Calculated properties

compound  case  method  result
gaseous SbH2(NHtBu)  -  PBE0-D3(BJ)  shortest center-to-ligand Sb-H distance 1.712 Å; maximum Sb-H distance between the central atom and its ligands 1.724 Å; Sb-N bond length (central atom to ligand) 2.027 Å; q(Sb) of the central atom, IAO 0.58 e; Bader charge of the central Sb atom 1.20 e
gaseous SbH2(OEt)⁻  doublet, anion of: ethoxodihydridoantimony  ωB97X-D3(BJ)  shortest center-to-ligand Sb-H distance 1.720 Å; longest Sb–H distance from the central atom to a ligand 1.810 Å; Sb–O separation 2.245 Å; angle H-Sb-H 85 deg; θ_min(H–Sb–O) 81 deg; ∠(H–Sb–O)_max 140 deg